First-principles data

compound & space group & system & method & result \\
\hline
Ca$_{3}$SbP & #161 & - & DFT (r2SCAN) & D$_{calc}$ 2.88 g/cm^3; decomposition energy (negative if stable) 36 meV/atom; cohesive energy per atom 3.69 eV/atom \\
Zr$_{3}$NS$_{4}$O$_{17}$F$_{5}$ & #1 & start: HSE06 & GW (G0W0@HSE06) & calculated band gap 5.66 eV \\